First-principles data

- hydroxylated α-Al2O3(0001), with 15.3 bridging OH per nm², Si atom (in Cl4Si2; bonded to Cl and Si, and to 2 O of the surface) of the adsorbed product of the step O-H* + O-Si(SiCl3)Cl2* → (O)2Si(SiCl3)Cl* + HCl (earlier: Si2Cl6 binds at O-H and loses Cl as HCl; SiCl3 = trichlorosilyl), coverage 0.73 per nm²: r2SCAN+rVV10 (remark: the product may have lower forms) internuclear distance of the silicon-chlorine bond 2.09 Å, Si–Si bond length 2.37 Å, shortest Si(adsorbate)–O(surface) bond length 1.61 Å, largest Si(adsorbate)–O(surface) bond distance 1.63 Å, Δz above the uppermost heavy atom of the adsorbate-free surface 1.2 Å